Relaxed structures from a DFT study of SiH2I adsorbed on Co/Si-terminated CoSi(100) precovered with 5.1 I per nm²

They can include metastable forms and reference structures, such as a clean host or a free molecule. Learned potentials proposed many of the starting structures, and made any amorphous part.

A slab (Co48H2I7Si49), relaxed in rev-vdW-DF2 with the first 48 atoms held:
106
Lattice="12.4992 0 0 -3.1248 9.3744 0 0 0 25" pbc="T T F"
Co 0 2.219 6
Co 6.25 2.219 6
Co 3.125 5.344 6
Co 9.374 5.344 6
Co 0 8.469 6
Co 6.25 8.469 6
Si 0.983 0 6.055
Si 7.232 0 6.055
Si 4.107 3.125 6.055
Si 10.357 3.125 6.055
Si 0.983 6.25 6.055
Si 7.232 6.25 6.055
Si 4.687 0.58 6.874
Si 10.937 0.58 6.874
Co 2.468 1.562 6.929
Co 8.718 1.562 6.929
Si 1.562 3.704 6.874
Si 7.812 3.704 6.874
Co -0.657 4.687 6.929
Co 5.593 4.687 6.929
Si -1.562 6.829 6.874
Si 4.687 6.829 6.874
Co 2.468 7.812 6.929
Co 8.718 7.812 6.929
Co 4.687 2.468 8.21
Co 10.937 2.468 8.21
Co 1.562 5.593 8.21
Co 7.812 5.593 8.21
Co -1.562 8.718 8.21
Co 4.687 8.718 8.21
Si 0.58 1.562 8.264
Si 6.829 1.562 8.264
Si 3.704 4.687 8.264
Si 9.954 4.687 8.264
Si 0.58 7.812 8.264
Si 6.829 7.812 8.264
Co 5.344 0 9.139
Co 11.594 0 9.139
Si 3.125 0.983 9.084
Si 9.374 0.983 9.084
Co 2.219 3.125 9.139
Co 8.469 3.125 9.139
Si 0 4.107 9.084
Si 6.25 4.107 9.084
Co -0.906 6.25 9.139
Co 5.344 6.25 9.139
Si 3.125 7.232 9.084
Si 9.374 7.232 9.084
Co 0.016 2.221 10.424
Co 6.234 2.212 10.432
Co 3.137 5.333 10.421
Co 9.397 5.35 10.419
Co 0.006 8.459 10.446
Co 6.266 8.467 10.412
Si 4.11 3.106 10.529
Si 10.364 3.135 10.472
Si 0.989 6.244 10.484
Si 7.235 6.242 10.461
Si -2.14 9.373 10.495
Si 4.111 9.372 10.472
Si 4.715 0.592 11.313
Si 10.939 0.562 11.309
Co 8.717 1.546 11.299
Si 1.577 3.683 11.29
Si 7.815 3.667 11.307
Co 5.594 4.661 11.35
Si -1.557 6.817 11.333
Si 4.714 6.811 11.3
Co 2.509 7.782 11.322
Co 8.731 7.801 11.312
Co 2.495 1.535 11.35
Co -0.665 4.697 11.377
Co 7.824 5.568 12.546
Co 10.959 2.468 12.56
Co 1.578 5.571 12.595
Co 4.722 8.729 12.57
Si 0.63 7.709 12.741
Co -1.557 8.697 12.67
Si 0.558 1.526 12.808
Si 6.846 1.515 12.81
Co 4.765 2.557 12.841
Si 9.949 4.639 12.812
Si 3.693 4.73 12.759
Si 6.819 7.781 12.756
Si 3.23 0.861 13.425
Si 9.315 7.091 13.438
Co 2.19 9.28 13.422
Si 9.444 0.92 13.497
Co 2.23 3.011 13.47
Co 8.493 2.993 13.462
Si 0.105 3.973 13.497
Co 5.389 6.163 13.503
Si 3.242 7.151 13.521
Co 8.436 9.247 13.487
Si 6.384 4.062 13.566
Co -0.975 6.237 13.631
Si 3.87 3.015 15.004
H 2.118 3.244 14.996
I -1.201 8.267 15.35
H 4.27 4.308 15.637
I -0.762 4.614 15.848
I 2.554 8.272 15.794
I 10.823 0.351 15.888
I 7.706 3.157 15.866
I 5.831 6.508 15.935
I 3.798 1.742 17.18

A slab (Co48H2I7Si49), relaxed in rev-vdW-DF2 with the first 48 atoms held:
106
Lattice="12.4992 0 0 -3.1248 9.3744 0 0 0 25" pbc="T T F"
Co 0 2.219 6
Co 6.25 2.219 6
Co 3.125 5.344 6
Co 9.374 5.344 6
Co 0 8.469 6
Co 6.25 8.469 6
Si 0.983 0 6.055
Si 7.232 0 6.055
Si 4.107 3.125 6.055
Si 10.357 3.125 6.055
Si 0.983 6.25 6.055
Si 7.232 6.25 6.055
Si 4.687 0.58 6.874
Si 10.937 0.58 6.874
Co 2.468 1.562 6.929
Co 8.718 1.562 6.929
Si 1.562 3.704 6.874
Si 7.812 3.704 6.874
Co -0.657 4.687 6.929
Co 5.593 4.687 6.929
Si -1.562 6.829 6.874
Si 4.687 6.829 6.874
Co 2.468 7.812 6.929
Co 8.718 7.812 6.929
Co 4.687 2.468 8.21
Co 10.937 2.468 8.21
Co 1.562 5.593 8.21
Co 7.812 5.593 8.21
Co -1.562 8.718 8.21
Co 4.687 8.718 8.21
Si 0.58 1.562 8.264
Si 6.829 1.562 8.264
Si 3.704 4.687 8.264
Si 9.954 4.687 8.264
Si 0.58 7.812 8.264
Si 6.829 7.812 8.264
Co 5.344 0 9.139
Co 11.594 0 9.139
Si 3.125 0.983 9.084
Si 9.374 0.983 9.084
Co 2.219 3.125 9.139
Co 8.469 3.125 9.139
Si 0 4.107 9.084
Si 6.25 4.107 9.084
Co -0.906 6.25 9.139
Co 5.344 6.25 9.139
Si 3.125 7.232 9.084
Si 9.374 7.232 9.084
Co 0.014 2.228 10.415
Co 6.251 2.224 10.429
Co 3.114 5.342 10.446
Co 9.401 5.339 10.415
Co 0.016 8.451 10.429
Co 6.257 8.466 10.408
Si 7.235 0 10.478
Si 4.109 3.133 10.508
Si 10.37 3.128 10.475
Si 0.979 6.22 10.538
Si 7.244 6.241 10.465
Si -2.143 9.366 10.459
Si 4.709 0.592 11.291
Si 10.944 0.552 11.301
Co 2.468 1.547 11.279
Co 8.726 1.556 11.304
Si 1.561 3.684 11.342
Si 7.829 3.684 11.314
Co 5.609 4.692 11.342
Si -1.554 6.769 11.335
Si 4.696 6.827 11.305
Co 8.719 7.795 11.303
Co -0.628 4.65 11.37
Co 2.474 7.782 11.386
Co 10.966 2.437 12.564
Co 7.88 5.6 12.569
Co -1.582 8.683 12.558
Co 4.74 8.747 12.594
Co 4.819 2.535 12.709
Si 0.55 7.753 12.749
Si 0.571 1.498 12.827
Si 6.882 1.518 12.802
Si 9.988 4.618 12.811
Si 3.721 4.72 12.752
Co 1.553 5.508 12.78
Si 6.835 7.758 12.755
Si 3.133 0.805 13.301
Co 2.151 9.354 13.444
Si 9.455 0.917 13.494
Co 2.315 2.947 13.467
Co 8.507 3.001 13.484
Si 6.404 4.085 13.535
Co 5.362 6.165 13.522
Si 9.406 7.169 13.513
Co 8.436 9.241 13.476
Co -0.92 6.119 13.556
Si 3.261 7.281 13.556
Si 0.036 3.866 13.698
Si 4.088 2.839 14.842
H 2.366 2.99 15.034
I 1.795 6.203 15.443
I -2.085 6.532 15.848
I 10.839 0.014 15.874
I 7.848 3.272 15.898
H 4.456 3.816 15.91
I 4.839 0.601 16
I 5.538 6.576 15.972
I -0.268 3.324 16.262

A slab (Co48H2I7Si49), relaxed in rev-vdW-DF2 with the first 48 atoms held:
106
Lattice="12.4992 0 0 -3.1248 9.3744 0 0 0 25" pbc="T T F"
Co 0 2.219 6
Co 6.25 2.219 6
Co 3.125 5.344 6
Co 9.374 5.344 6
Co 0 8.469 6
Co 6.25 8.469 6
Si 0.983 0 6.055
Si 7.232 0 6.055
Si 4.107 3.125 6.055
Si 10.357 3.125 6.055
Si 0.983 6.25 6.055
Si 7.232 6.25 6.055
Si 4.687 0.58 6.874
Si 10.937 0.58 6.874
Co 2.468 1.562 6.929
Co 8.718 1.562 6.929
Si 1.562 3.704 6.874
Si 7.812 3.704 6.874
Co -0.657 4.687 6.929
Co 5.593 4.687 6.929
Si -1.562 6.829 6.874
Si 4.687 6.829 6.874
Co 2.468 7.812 6.929
Co 8.718 7.812 6.929
Co 4.687 2.468 8.21
Co 10.937 2.468 8.21
Co 1.562 5.593 8.21
Co 7.812 5.593 8.21
Co -1.562 8.718 8.21
Co 4.687 8.718 8.21
Si 0.58 1.562 8.264
Si 6.829 1.562 8.264
Si 3.704 4.687 8.264
Si 9.954 4.687 8.264
Si 0.58 7.812 8.264
Si 6.829 7.812 8.264
Co 5.344 0 9.139
Co 11.594 0 9.139
Si 3.125 0.983 9.084
Si 9.374 0.983 9.084
Co 2.219 3.125 9.139
Co 8.469 3.125 9.139
Si 0 4.107 9.084
Si 6.25 4.107 9.084
Co -0.906 6.25 9.139
Co 5.344 6.25 9.139
Si 3.125 7.232 9.084
Si 9.374 7.232 9.084
Co 0.01 2.219 10.41
Co 6.251 2.219 10.433
Co 9.397 5.34 10.408
Co 3.136 5.36 10.433
Co 0.027 8.462 10.427
Co 6.254 8.47 10.418
Si 4.109 3.135 10.509
Si 10.368 3.118 10.477
Si 0.984 6.242 10.509
Si 7.24 6.245 10.469
Si -2.138 9.366 10.463
Si 4.105 9.36 10.502
Si 4.713 0.578 11.307
Si 10.953 0.561 11.304
Co 2.472 1.548 11.286
Co 8.726 1.549 11.314
Si 1.556 3.667 11.326
Si 7.832 3.68 11.314
Co -0.643 4.64 11.337
Co 5.608 4.688 11.345
Si -1.546 6.775 11.321
Si 4.697 6.826 11.332
Co 8.72 7.797 11.304
Co 2.481 7.785 11.398
Co 10.985 2.449 12.578
Co 1.57 5.532 12.611
Co 7.884 5.598 12.562
Co -1.561 8.686 12.553
Co 4.707 8.711 12.639
Co 4.812 2.526 12.696
Si 0.588 1.525 12.849
Si 6.875 1.493 12.81
Si 9.98 4.608 12.797
Si 3.705 4.771 12.78
Si 0.588 7.706 12.838
Si 6.838 7.772 12.761
Si 3.139 0.809 13.315
Si 9.46 0.903 13.474
Co 2.337 2.979 13.473
Co 8.496 2.99 13.504
Si 6.401 4.067 13.501
Co -0.895 6.091 13.472
Co 5.417 6.157 13.53
Si 9.442 7.154 13.509
Co 8.459 9.245 13.472
Co 2.152 9.328 13.478
Si 0.124 3.965 13.735
Si 3.192 7.18 13.708
Si 4.104 2.885 14.849
H 2.384 3.08 15.032
I -1.867 6.585 15.804
I 11.004 0.023 15.891
I 7.997 3.202 15.942
H 4.494 3.884 15.889
I 5.967 6.565 15.914
I 4.85 0.658 15.99
I 2.279 6.463 16.056
I -0.188 3.336 16.275

A slab (Co48H2I7Si49), relaxed in rev-vdW-DF2 with the first 48 atoms held:
106
Lattice="12.4992 0 0 -3.1248 9.3744 0 0 0 25" pbc="T T F"
Co 0 2.219 6
Co 6.25 2.219 6
Co 3.125 5.344 6
Co 9.374 5.344 6
Co 0 8.469 6
Co 6.25 8.469 6
Si 0.983 0 6.055
Si 7.232 0 6.055
Si 4.107 3.125 6.055
Si 10.357 3.125 6.055
Si 0.983 6.25 6.055
Si 7.232 6.25 6.055
Si 4.687 0.58 6.874
Si 10.937 0.58 6.874
Co 2.468 1.562 6.929
Co 8.718 1.562 6.929
Si 1.562 3.704 6.874
Si 7.812 3.704 6.874
Co -0.657 4.687 6.929
Co 5.593 4.687 6.929
Si -1.562 6.829 6.874
Si 4.687 6.829 6.874
Co 2.468 7.812 6.929
Co 8.718 7.812 6.929
Co 4.687 2.468 8.21
Co 10.937 2.468 8.21
Co 1.562 5.593 8.21
Co 7.812 5.593 8.21
Co -1.562 8.718 8.21
Co 4.687 8.718 8.21
Si 0.58 1.562 8.264
Si 6.829 1.562 8.264
Si 3.704 4.687 8.264
Si 9.954 4.687 8.264
Si 0.58 7.812 8.264
Si 6.829 7.812 8.264
Co 5.344 0 9.139
Co 11.594 0 9.139
Si 3.125 0.983 9.084
Si 9.374 0.983 9.084
Co 2.219 3.125 9.139
Co 8.469 3.125 9.139
Si 0 4.107 9.084
Si 6.25 4.107 9.084
Co -0.906 6.25 9.139
Co 5.344 6.25 9.139
Si 3.125 7.232 9.084
Si 9.374 7.232 9.084
Co 0.01 2.219 10.409
Co 6.252 2.219 10.432
Co 9.397 5.34 10.407
Co 3.136 5.36 10.433
Co 0.027 8.462 10.427
Co 6.254 8.47 10.418
Si 4.11 3.135 10.509
Si 10.368 3.118 10.476
Si 0.985 6.242 10.509
Si 7.24 6.245 10.469
Si -2.138 9.366 10.463
Si 4.105 9.36 10.502
Si 4.712 0.578 11.307
Si 10.954 0.561 11.303
Co 2.472 1.549 11.286
Co 8.726 1.549 11.314
Si 1.556 3.668 11.325
Si 7.832 3.679 11.314
Co -0.643 4.64 11.337
Co 5.608 4.688 11.345
Si -1.546 6.775 11.321
Si 4.698 6.825 11.331
Co 8.72 7.797 11.304
Co 2.481 7.784 11.398
Co 10.986 2.45 12.577
Co 1.57 5.531 12.611
Co 7.884 5.597 12.562
Co -1.561 8.685 12.552
Co 4.708 8.711 12.638
Co 4.813 2.525 12.697
Si 0.589 1.524 12.85
Si 6.876 1.493 12.809
Si 9.98 4.608 12.798
Si 3.706 4.772 12.779
Si 0.588 7.707 12.839
Si 6.839 7.772 12.76
Si 3.139 0.809 13.315
Si 9.461 0.903 13.473
Co 2.337 2.979 13.473
Co 8.498 2.989 13.501
Si 6.401 4.067 13.507
Co -0.895 6.091 13.471
Co 5.416 6.159 13.531
Si 9.442 7.153 13.508
Co 8.46 9.245 13.471
Co 2.152 9.328 13.479
Si 0.123 3.963 13.733
Si 3.192 7.181 13.708
Si 4.105 2.884 14.849
H 2.384 3.09 15.032
I -1.87 6.584 15.804
I 11.006 0.023 15.89
I 7.974 3.208 15.935
H 4.492 3.883 15.889
I 5.96 6.58 15.914
I 4.846 0.657 15.992
I 2.275 6.46 16.054
I -0.194 3.333 16.273

A slab (Co48I6Si48), relaxed in rev-vdW-DF2 with the first 48 atoms held:
102
Lattice="12.4992 0 0 -3.1248 9.3744 0 0 0 25" pbc="T T F"
Co 0 2.219 6
Co 6.25 2.219 6
Co 3.125 5.344 6
Co 9.374 5.344 6
Co 0 8.469 6
Co 6.25 8.469 6
Si 0.983 0 6.055
Si 7.232 0 6.055
Si 4.107 3.125 6.055
Si 10.357 3.125 6.055
Si 0.983 6.25 6.055
Si 7.232 6.25 6.055
Si 4.687 0.58 6.874
Si 10.937 0.58 6.874
Co 2.468 1.562 6.929
Co 8.718 1.562 6.929
Si 1.562 3.704 6.874
Si 7.812 3.704 6.874
Co -0.657 4.687 6.929
Co 5.593 4.687 6.929
Si -1.562 6.829 6.874
Si 4.687 6.829 6.874
Co 2.468 7.812 6.929
Co 8.718 7.812 6.929
Co 4.687 2.468 8.21
Co 10.937 2.468 8.21
Co 1.562 5.593 8.21
Co 7.812 5.593 8.21
Co -1.562 8.718 8.21
Co 4.687 8.718 8.21
Si 0.58 1.562 8.264
Si 6.829 1.562 8.264
Si 3.704 4.687 8.264
Si 9.954 4.687 8.264
Si 0.58 7.812 8.264
Si 6.829 7.812 8.264
Co 5.344 0 9.139
Co 11.594 0 9.139
Si 3.125 0.983 9.084
Si 9.374 0.983 9.084
Co 2.219 3.125 9.139
Co 8.469 3.125 9.139
Si 0 4.107 9.084
Si 6.25 4.107 9.084
Co -0.906 6.25 9.139
Co 5.344 6.25 9.139
Si 3.125 7.232 9.084
Si 9.374 7.232 9.084
Co 0.016 2.218 10.416
Co 6.265 2.219 10.416
Co 3.14 5.343 10.416
Co 9.39 5.343 10.416
Co 0.016 8.468 10.416
Co 6.265 8.468 10.416
Si 4.113 3.117 10.485
Si 10.362 3.117 10.485
Si 0.988 6.242 10.485
Si 7.238 6.242 10.485
Si -2.137 9.366 10.485
Si 4.113 9.367 10.485
Si 4.701 0.554 11.322
Si 10.95 0.554 11.322
Co 2.486 1.533 11.332
Co 8.735 1.533 11.332
Si 1.576 3.679 11.322
Si 7.826 3.679 11.323
Co -0.639 4.658 11.332
Co 5.611 4.658 11.331
Si -1.549 6.804 11.322
Si 4.701 6.804 11.323
Co 2.486 7.783 11.332
Co 8.736 7.783 11.332
Co 4.726 2.488 12.587
Co 10.975 2.488 12.587
Co 1.601 5.613 12.587
Co 7.851 5.613 12.587
Co -1.524 8.737 12.587
Co 4.726 8.738 12.587
Si 0.567 1.517 12.789
Si 6.817 1.517 12.79
Si 3.692 4.642 12.789
Si 9.941 4.641 12.789
Si 0.567 7.766 12.789
Si 6.817 7.766 12.79
Si 3.244 0.918 13.539
Si 9.494 0.917 13.538
Co 2.208 3.018 13.467
Co 8.457 3.018 13.468
Si 0.12 4.042 13.539
Si 6.369 4.043 13.539
Co -0.917 6.143 13.467
Co 5.333 6.142 13.467
Si 3.245 7.167 13.539
Si 9.494 7.167 13.539
Co 2.208 9.267 13.466
Co 8.458 9.267 13.467
I 2.489 2.103 15.871
I 8.736 2.098 15.871
I -0.639 5.225 15.871
I 5.611 5.225 15.872
I 2.485 8.348 15.871
I 8.739 8.353 15.872
